Calculated properties

compound; symmetry; case; method; remark; result
Ag4BiSb3O4S4; I4mm; -; SevenNet-l3i5+D3(BJ) (machine-learned potential); doubtful: the cell and its end members may not have kept one structure; energy of mixing from AgBiOS and AgSbOS in the P4/nmm structure -9.745 meV/atom
arsenic trioxide (As2O3); -; neutral V_O (site 2 of 3) in a sheet, 20-atom cell, O-rich; DFT (PBEsol); -; formation energy 2.99 eV